{"compound": "YRbO₂", "space_group": "R3̄m", "method": "GGA-PBEsol", "calculated bandgap energy [eV]": 0.79}
{"compound": "Mg₂Cd₂HgSeTe₄", "space_group": "Cm", "system": "-3% equibiaxial strain in (010), other strain components zero", "method": "GGA-PBEsol", "remark": "without LO-TO splitting", "highest optical phonon frequency at Γ [cm⁻¹]": 307}
{"compound": "LiMgSb", "space_group": "P6₃mc", "method": "HSE", "calculated bandgap energy [eV]": 1.61}
{"compound": "Mg₆Se₅O", "space_group": "P31m", "method": "r²SCAN", "atomic volume [Å³/atom]": 23.0}
{"compound": "Al₂Te₂S", "space_group": "P1", "method": "HSE", "calculated bandgap energy [eV]": 2.12}
{"compound": "RbLi₂BiCl₆", "space_group": "R3̄", "method": "SCAN+rVV10", "atomic volume [Å³/atom]": 29.0}
{"compound": "Al₃GaO₄", "space_group": "P1", "system": "+2.4% strain applied along the [001] axis", "method": "r²SCAN", "a [angstrom]": 4.975, "b [angstrom]": 4.982, "cell length c [angstrom]": 5.786, "calculated density [g/cm^3]": 2.989, "mean nearest-neighbor separation [angstrom]": 1.810, "shortest Ga–neighbor distance in the first coordination shell [angstrom]": 1.943}
{"compound": "AlGeSb", "space_group": "P3̄m1", "system": "fixed GaGeSb cell", "method": "r²SCAN+SOC", "electronic density of states near the Fermi level (within about 0.2 eV) [states/eV per atom]": 0.047}
{"compound": "Rb2PdH6", "space_group": "Fm-3m", "method": "HSE", "calculated direct gap Eg,dir [eV]": 4.512}
{"compound": "Li₅InO₄", "space_group": "P2/m", "method": "DFT-LDA", "remark": "doubtful: it includes the strain energy of another functional's geometry", "formation energy per atom [eV/atom]": -2.02}
{"compound": "AgPb₂Br₅", "space_group": "C2/c", "system": "P = 2 GPa", "method": "r²SCAN", "calculated bandgap energy [eV]": 2.32}
{"compound": "Tl₂AgIrCl₆", "space_group": "P3̄m1", "method": "TASK", "directional harmonic mean hole mass ⟨1/mh*⟩⁻¹ [m_0]": 2.288}
{"compound": "SrZnOTe", "space_group": "P63mc", "method": "r²SCAN+D3(BJ)-ATM", "directional harmonic mean hole mass ⟨1/mh*⟩⁻¹ [m_0]": 0.345}
{"compound": "NbAsP", "space_group": "C2/m", "system": "+3.6% shear strain between [001] and [010]", "method": "GGA-PBEsol", "total energy per atom referenced to zero strain [meV atom⁻¹]": 7.361, "shearing stress (τ) [GPa]": 3.916}
{"compound": "Al₅P₂AsSb₂", "space_group": "R3m", "system": "(0001)-plane biaxial strain: -1%", "method": "HSE", "atomic volume [Å³/atom]": 23.9}
{"compound": "Hf₃Nb₅Ru₄", "space_group": "I4/mmm", "system": "ε = +2% along [001], all other strain components zero", "method": "GGA-PBEsol", "remark": "without LO-TO splitting", "highest optical phonon frequency at Γ [cm⁻¹]": 224}
{"compound": "RbCdAlBr₆", "space_group": "P312", "method": "GGA-PBEsol", "elastic stiffness c33 [GPa]": 14.84, "elastic stiffness c44 [GPa]": 5.69, "Poisson's ratio νH in the Hill approximation": 0.325, "vL (polycrystal) [km s⁻¹]": 2.470, "aggregate shear-wave velocity VS [km s⁻¹]": 1.257, "Debye temperature from elastic constants [K]": 129.3}
{"compound": "monoclinic Ag₂CO₃", "system": "P = 5 GPa", "method": "CAM-B3LYP", "calculated direct gap Eg,dir [eV]": 6.079}
{"compound": "Zr₂VC₃", "space_group": "P3̄m1", "method": "PBEsol+DMFT", "maximum PM-phase persistent d-shell moment [μB]": 0.192, "highest instantaneous on-site magnetic moment of the d electrons [μB]": 1.734, "quasiparticle mass enhancement factor m*/mb": 1.144}
{"compound": "Sr₃V₂O₈", "space_group": "R3̄m", "system": "(101̄0)-plane biaxial strain: +3%", "method": "GGA-PBEsol", "calculated direct gap Eg,dir [eV]": 3.771, "measured": "unstrained Sr3V2O8 (rhombohedral, R-3m): optical gap 3.85 eV (fundamental absorption boundary, optical absorption)"}
{"compound": "In₄NP₂Bi", "space_group": "Pmm2", "method": "PET-OMAD-S (machine-learned potential)", "G_VRH [GPa]": 18.31, "Young's modulus E in the Hill approximation [GPa]": 50.14, "Poisson's ratio νH in the Hill approximation": 0.369, "vL (polycrystal) [km s⁻¹]": 3.783, "aggregate shear-wave velocity VS [km s⁻¹]": 1.722, "Debye temperature from elastic constants [K]": 197.6}
{"compound": "Y4RuCo", "space_group": "I422", "system": "on the lattice of Sc4RuCo", "method": "r²SCAN", "remark": "without LO-TO splitting", "highest optical phonon frequency at Γ [cm⁻¹]": 245}
{"compound": "2H-AlP", "system": "(0001)-plane biaxial strain: +1%", "method": "DFT-LDA", "atomic volume [Å³/atom]": 20.3}
{"compound": "Sr₂Zn₃Ge", "space_group": "R3̄m", "method": "SevenNet-l3i5 (machine-learned potential)", "remark": "doubtful: it relaxed to a cell whose proportions differ from the given one's by over 8%; without LO-TO splitting", "highest optical phonon frequency at Γ [cm⁻¹]": 143}